Computed values

When gaseous Cu(Me-amd) (Me-amd: N,N'-dimethylacetamidinato) is calculated with PBE0-D3(BJ), the shortest Cu-N distance (centre to ligand) is 1.998 Å, the longest Cu-N distance (centre to ligand) is 2.003 Å, the intrinsic atomic orbital charge on the central Cu is 0.61 e and the Bader charge on the central Cu is 0.57 e.